Calculated properties

anisotropic Eliashberg theory in r2SCAN gives Zr₂Ta₃Al (space group R3̄c) a Tc (anisotropic Eliashberg, r2SCAN) of 5.6 K.
anisotropic Eliashberg theory in r2SCAN predicts that CaTi₃Bi₄ (space group Fmmm) has a Tc (anisotropic Eliashberg, r2SCAN) of 0.0 K.
anisotropic Eliashberg theory in r2SCAN gives ErB₂C₂ (space group P4/mbm) a Tc (anisotropic Eliashberg, r2SCAN) of 3.2 K.
anisotropic Eliashberg theory in r2SCAN gives BeAl₃ (space group Pm3̄m) a Tc (anisotropic Eliashberg, r2SCAN) of 5.2 K.
anisotropic Eliashberg theory in r2SCAN predicts that LaTh₂ (space group I4/mmm) has a Tc (anisotropic Eliashberg, r2SCAN) of 9.8 K.
anisotropic Eliashberg theory in r2SCAN gives Th2Hg (space group I4/mcm) a Tc (anisotropic Eliashberg, r2SCAN) of 1.3 K.
anisotropic Eliashberg theory in r2SCAN predicts that Ir₂As (space group Fm3̄m) has a Tc (anisotropic Eliashberg, r2SCAN) of 0.0 K.
anisotropic Eliashberg theory in r2SCAN gives Hf₃Si₂ (space group P4/mbm) a Tc (anisotropic Eliashberg, r2SCAN) of 0.4 K.
anisotropic Eliashberg theory in r2SCAN gives NaPtH₃ (space group Pm3̄m) a Tc (anisotropic Eliashberg, r2SCAN) of 0.0 K.
anisotropic Eliashberg theory in r2SCAN gives Tc6RuRh (space group P-6m2) a Tc (anisotropic Eliashberg, r2SCAN) of 8.1 K.
anisotropic Eliashberg theory in r2SCAN predicts that Li₅AgSi₂ (space group P4̄m2) has a Tc (anisotropic Eliashberg, r2SCAN) of 0.5 K.
anisotropic Eliashberg theory in r2SCAN predicts that CrB-type SrSi (space group Cmcm) has a Tc (anisotropic Eliashberg, r2SCAN) of 0.0 K.